First-principles data

The etch step (*O)Si(OH)3 + H2O(g) → *OH + Si(OH)4(g) (H2O breaking the last Si-O back bond; once the site has reacted with 2 H2O) on OH-terminated amorphous SiO$_{2}$ (4.1 OH nm⁻²) (initial coordination shell of the reacting Si: 4 O at 1.61, 1.61, 1.63 and 1.65 Å, scissile bond 1.63 Å, supercell area 1.45 nm²) was studied in r²SCAN+rVV10 (remark: one patch of a glass that a learned potential made; one site of one small amorphous model; the surface is metastable, as it has a lower form), where its length of the newly formed O–H bond in the product equals 0.96 angstrom.